First-principles data

Formula & System & Method & Remark & Result \\
\hline
the reaction Rh(CH2CHCHCH2)(Cp)* → Rh(cyclo[CCHCHCHCH])(CH2CHCHCH2)* + H* on Rh(111) precovered with 5.7 NH per nm² & 1.57 nm² cell & harmonic transition-state theory on optB88-vdW//rev-vdW-DF2 & the same calculation in rev-vdW-DF2 missed its lab check on clean surfaces' barriers; may be too fast, as any rise to the separated fragments isn't counted & log10 of the reactive sticking probability at 300 °C, assuming no blocking by the layer -0.2 \\
Mo(N(CH$_{3}$)$_{2}$)4* -> Mo(CH$_{3}$NCH$_{2}$)(N(CH$_{3}$)$_{2}$)3* + H* on Mo(110) with 9.1×10¹⁴ NH cm⁻² preadsorbed & cell cross-section 1.75 nm^2 & harmonic transition-state theory on optB88-vdW//rev-vdW-DF2 & the same calculation in rev-vdW-DF2 missed its lab check on clean surfaces' barriers; the layer has a lower arrangement that the search missed; the layer rearranges into a higher form than its reference, and a lower one may exist; may be too fast, as any rise to the separated fragments isn't counted & log10 of the reactive sticking probability at 300 °C, assuming no blocking by the layer -4.0 \\
reaction Ir(MeCp)(cod)* → Ir(cyclo[C(CH2)CHCHCHCH])(cod)* + H* on Ir(111) precovered with 5.0 O per nm² & 1.61 nm² cell, cod: 1,5-cyclooctadiene & harmonic transition-state theory on RPBE//rev-vdW-DF2 & any barrier to entering the layer is left out; may be too fast, as any rise to the separated fragments isn't counted & log10 of the reactive sticking probability at 300 °C, assuming no blocking by the layer -15.0 \\
decomposition of adsorbed CoH(PF$_{3}$)$_{4}$ to adsorbed CoH(PF$_{3}$)$_{3}$ and PF$_{3}$ over Co/Si-terminated CoSi(100) with 14.1 preadsorbed silicon atoms per square nanometer & cell cross-section 1.56 nm^2 & harmonic transition-state theory on RPBE//rev-vdW-DF2 & may be too fast, as any rise to the separated fragments isn't counted & log10 of the reaction probability per incident gas molecule at 300 °C -25.1 \\